Calculated properties

Q: What does r2SCAN meta-GGA give for interstitial F at the B20 CoSi(001)/Ti(0001) coincidence interface (one solute per 1.15 nm² of interface, lattice-matched at 6:15 surface cells with a 0° twist, mismatch strain of 3.4% and -0.5% taken up by Ti) (remark: this method missed its lab check; an idealized interface, with no sites tried inside the Ti; the partner has distorted; r2SCAN probably overstates its magnetism; a lower, rearranged form isn't counted; may not be fully relaxed; the host has moments that may be an artifact; the interface was relaxed in a higher electronic state; the conductor would break within itself first)?
A: The ΔW_sep per solute atom (Rice-Wang), solute on the Ti fracture surface, negative for embrittlement is -1.96 eV and the change in work of separation per unit area (solute on the Ti fracture surface) is -0.27 J/m2.